r²SCAN predicts that InSn4 (space group Immm) has an ε_2^inter(3 eV) of 8.0 and an ε_2^inter(5 eV) of 1.3.